First-principles data

Calculations on Pb2ZrSnO6 (Cm, no. 8) (ε_biax = +1.2% in the (001) plane) with DFT-PBEsol (remark: doubtful) yield a harmonic mean of the directional hole effective masses of 0.698 m0. With DFT-r2SCAN, we obtain for AgPbLaTeO6 (F-43m, no. 216) (remark: doubtful) a harmonic mean of the directional hole effective masses of 0.736 m0. Calculations on AlInGa2O6 (P-3m1, no. 164) with WC (remark: doubtful) yield a harmonic mean of the directional hole effective masses of 1.827 m0. With DFT-PBEsol, we obtain for Si5GeN8 (Pm) (-1.5% uniaxial strain along [100]) a harmonic mean of the directional hole effective masses of 1.062 m0, a strain energy per atom of 2.128 meV/atom and an axial stress under uniaxial loading (tensile positive) of -4.090 GPa. Calculations on Ca2ScVO6 (I4/m, no. 87) (ε_biax = +1% in the (001) plane) with DFT-PBE (remark: doubtful) yield a harmonic mean of the directional hole effective masses of 2.324 m0. With DFT (LDA), we obtain for YInF6 (P4/mmm) (+1.5% biaxial strain in the (110) plane) (remark: doubtful) a harmonic mean of the directional hole effective masses of 3.214 m0. With PBE+D3(BJ), we obtain for InGaAlN3 (P3m1, no. 156) a harmonic mean of the directional hole effective masses of 0.570 m0. With GLLB-SC, we obtain for Zr3Ge3N8 (R3, no. 146) (ε_biax = -2% in the (0001) plane) (remark: doubtful) a harmonic mean of the directional hole effective masses of 2.834 m0.